DFT results

Calculations on Fe<sub>5</sub>As (iron arsenide) (space group #65) with PET-OMat-S (machine-learned potential) (remark: without LO-TO splitting) yield an ω<sub>max</sub>(Γ) of 296 1/cm.
With TASK, we obtain for a Mo dopant on an In site (site 2 of 2) in ε-InSe (space group #187) (1 out of 16) (remark: doubtful: a missing or small moment may come from starting with too little spin, or none) a net magnetic moment of the simulation cell (spin only) of 1 Bohr magnetons and a maximum spin magnetic moment on a single atom of 1.026 Bohr magnetons.
With rVV10, we obtain for a 2D slab of ScHCl (space group #166) (number of layers: 1) a cleavage energy E<sub>cl</sub> of 0.31 J/m2.
Calculations on PoSe (space group #123) with PET-MAD-S 1.6 (machine-learned potential) yield a B<sub>0</sub> of 56 GPa.
With RPA@r2SCAN, we obtain for In2BiSbO8 (space group Immm) a mixing enthalpy with respect to Cmmm InBiO<sub>4</sub> and Cmmm InSbO<sub>4</sub> of 2.48 meV atom⁻¹.
With LDA+U, we obtain for a Cu dopant on a Mg site (site 2 of 2) in ordered Mg<sub>0.375</sub>Zn<sub>0.625</sub>O (space group #42) (1 out of 6) a net magnetic moment of the simulation cell (spin only) of 1 Bohr magnetons and a maximum spin magnetic moment on a single atom of 0.630 Bohr magnetons.
Calculations on a neutral vacant Na site in NaBa<sub>3</sub>IrO<sub>6</sub> (sodium barium iridium oxide) (space group #167) (44-atom supercell, referenced to the pure elements) with PET-OMat-S (machine-learned potential) yield a formation energy E<sub>f</sub> of 2.25 eV.
With LDA (VWN), we obtain for a (110)-oriented Hf<sub>5</sub>CN<sub>4</sub> surface (space group #139) (thickness t = 9.0 Å) a calculated bandgap energy of 0.00 eV.
Calculations on a neutral vacant Ru site in RuGaF<sub>6</sub> (ruthenium gallium fluoride) (space group #148) (simulation box of 32 atoms) with LDA+U yield a net magnetic moment of the simulation cell (spin only) of 6 Bohr magnetons and a maximum spin magnetic moment on a single atom of 1.405 Bohr magnetons.
Calculations on a neutral interstitial H atom in BaY<sub>2</sub>O<sub>4</sub> (barium yttrium oxide) (space group #63) (simulation box of 28 atoms) with mTASK yield a calculated widest band gap in the vicinity of the Fermi level of 4.520 eV and a calculated gap between the highest occupied and lowest unoccupied levels of 0.000 eV.
Calculations on a (101)-oriented intermetallic Ru<sub>2</sub>ZnAl<sub>3</sub> surface (space group #123) (thickness t = 11.7 Å) with r2SCAN+SOC yield a density of states within about 0.2 eV of the Fermi energy of 0.277 states/eV per atom.
With PBEsol, we obtain for CaPb<sub>2</sub>SnTe<sub>4</sub> (calcium lead tin telluride) (space group #10) (remark: doubtful) a hole eff. mass (directional harmonic avg.) of 0.076 m0.
Calculations on a (100)-oriented orthorhombic CrB surface (thickness t = 5.8 Å) with LDA yield a density of states within about 0.2 eV of the Fermi energy of 0.980 states/eV per atom.
Calculations on a neutral vacant Se site (site 6 of 6) in a sheet of ScBiSb<sub>2</sub>Se<sub>6</sub> (simulation box of 20 atoms) with r²SCAN (remark: doubtful) yield a VBM depth below vacuum of 5.08 eV.
Calculations on a Ta dopant on a Nb site in Nb<sub>2</sub>Cr<sub>3</sub>Si (niobium chromium silicide) (space group #194) (25% Ta doping) with optB86b-vdW yield a density of states within about 0.4 eV of the Fermi energy of 0.611 states/eV per atom.
Calculations on the (010) surface of Y2S3 (space group Pnma) (7.7 Å film) with LDA yield an E<sub>vac</sub> − E<sub>CBM</sub> of 4.19 eV.
Calculations on CaMnSb<sub>2</sub> (calcium manganese antimonide) (space group #129) with rev-vdW-DF2 (remark: not the ground state) yield a net spin moment of 0.75 μ_B/atom.
With PBEsol, we obtain for the (010) surface of SrLaO<sub>4</sub> (strontium lanthanum oxide) (space group #8) (thickness t = 6.1 Å) a surface energy per unit area of 0.76 J/m2.
With LDA, we obtain for Al substituting for Fe (site 1 of 2) in Cs6Fe2O5 (space group Cm) (1 in 4) a calculated widest band gap in the vicinity of the Fermi level of 0.610 eV and a calculated gap between the highest occupied and lowest unoccupied levels of 0.077 eV.
With LDA, we obtain for LaCu<sub>2</sub>GaGe (lanthanum copper gallium germanide) (space group #107) a density of states within about 0.4 eV of the Fermi energy of 0.376 states/eV per atom.
With WC, we obtain for TaIrNi4 (space group F-43m) a calculated bandgap energy of 0.00 eV.
With PBEsol, we obtain for Ag substituting for Rh in BaRh2In9 (space group P6/mmm) (1 in 4) a density of states within about 0.4 eV of the Fermi energy of 0.388 states/eV per atom.
Calculations on a 2D slab of Hf<sub>3</sub>TiS<sub>2</sub>Se<sub>6</sub> (space group #5) (2-layer slab) with HSE06+D3 yield a calculated bandgap energy of 0.92 eV.
With HSE06, we obtain for intermetallic Sc<sub>5</sub>PtIn<sub>4</sub> (space group #123) a density of states within about 0.2 eV of the Fermi energy of 0.513 states/eV per atom.